With DFT (r2SCAN), we obtain for P42/nmc ZrO$_{2}$ containing 6.25 cation% Al, 6.25 cation% Ga and compensating vacancies on 3.12% of O sites (stress-free, Zr$_{28}$Al$_{2}$Ga$_{2}$O$_{62}$ SQS supercell, one configuration) (remark: not checked against measurements; the tetragonal cell is distorted, and is tetragonal only on average) a direction-averaged optical permittivity of 4.84. Calculations on FE o-phase HfO$_{2}$ (Pca2_1) containing substitutional Y (12.5% of cations, filling adjacent bc cation planes in turn) and compensating O vacancies (3.12% of O sites) (relaxed lattice, Hf$_{28}$Y$_{4}$O$_{62}$ simulation cell) with hybrid DFT (HSE06) (remark: not checked against measurements) yield a direction-averaged optical permittivity of 4.29. With DFT (r2SCAN), we obtain for P42/nmc tetragonal HfO$_{2}$, Gd on 12.5% of cation sites, compensating O vacancies on 3.12% of O sites (-2% biaxial strain relative to the polar phase's (001) plane, lowest-energy orientation for this phase, one Hf$_{28}$Gd$_{4}$O$_{62}$ SQS cell) (remark: not checked against measurements; the tetragonal cell is distorted, and is tetragonal only on average) a direction-averaged optical permittivity of 4.64. With DFT (r2SCAN), we obtain for Zn-substituted m-phase ZrO$_{2}$ (P21/c) with a Zn cation fraction of 6.25% and a compensating O-vacancy fraction of 3.12% (stress-free, Zr$_{30}$Zn$_{2}$O$_{62}$ SQS supercell, one configuration) (remark: not checked against measurements) a direction-averaged optical permittivity of 4.75.